First-principles data

crystal; space group; theory; result; measured
Na4CuTeO6; C2/c; r2SCAN; "theoretical density 4.45 g/cm³; signed distance to the hull of all other phases (positive above) -19 meV atom⁻¹; E_coh per atom 3.86 eV atom⁻¹"; -
Ta4Co4Si7; I4/mmm; r2SCAN; "theoretical density 10.04 g/cm³; signed distance to the hull of all other phases (positive above) -5 meV atom⁻¹; E_coh per atom 6.14 eV atom⁻¹; density of states at the Fermi energy 0.43 per eV per atom"; -
NaHg3; P63/mmc; r2SCAN; "theoretical density 10.63 g/cm³; signed distance to the hull of all other phases (positive above) -7 meV atom⁻¹; E_coh per atom 0.84 eV atom⁻¹; density of states at the Fermi energy 0.30 per eV per atom"; -
Co2Al5; P63/mmc; r2SCAN; "theoretical density 4.46 g/cm³; signed distance to the hull of all other phases (positive above) -17 meV atom⁻¹; E_coh per atom 4.32 eV atom⁻¹; density of states at the Fermi energy 0.12 per eV per atom"; density 4.329 g/cm³ (X-ray)
KLaGeS4; P21; r2SCAN; "theoretical density 3.31 g/cm³; signed distance to the hull of all other phases (positive above) -35 meV atom⁻¹; E_coh per atom 4.43 eV atom⁻¹"; -
AgSbSe; Pnma; r2SCAN; "theoretical density 5.79 g/cm³; signed distance to the hull of all other phases (positive above) 28 meV atom⁻¹; E_coh per atom 2.78 eV atom⁻¹"; -
BaMn23F48; P1; r²SCAN+U; "theoretical density 4.05 g/cm³; signed distance to the hull of all other phases (positive above) 14 meV atom⁻¹"; -
ScTi2N2; C2/m; r2SCAN; "theoretical density 4.62 g/cm³; signed distance to the hull of all other phases (positive above) 70 meV atom⁻¹; E_coh per atom 6.27 eV atom⁻¹; density of states at the Fermi energy 0.34 per eV per atom"; -
Gd2Ru3Al; P63/mmc; r2SCAN; "theoretical density 9.80 g/cm³; signed distance to the hull of all other phases (positive above) -20 meV atom⁻¹; E_coh per atom 5.52 eV atom⁻¹; density of states at the Fermi energy 0.60 per eV per atom"; -
Zr4TaAl3; I4/mcm; PBEsol; "theoretical density 6.74 g/cm³; signed distance to the hull of all other phases (positive above) 52 meV atom⁻¹; density of states at the Fermi energy 1.10 per eV per atom"; -
PtIn2; Fm-3m; r²SCAN+rVV10; "theoretical density 10.89 g/cm³; E_coh per atom 4.39 eV atom⁻¹; density of states at the Fermi energy 0.361 per eV per atom"; density 10.94 g/cm³ (damiaoite, given as specific gravity)
Y3Co; Pnma; r2SCAN; "theoretical density 5.12 g/cm³; signed distance to the hull of all other phases (positive above) 28 meV atom⁻¹; E_coh per atom 4.30 eV atom⁻¹; density of states at the Fermi energy 0.98 per eV per atom"; -